crystal, functional, remark, activation energy relative to the separately adsorbed reactants [eV]
CH2C(CH)CH2* + O* -> CH2C(C)CH2* + OH* on Mo (111), rev-vdW-DF2, this method missed its lab check, 0.85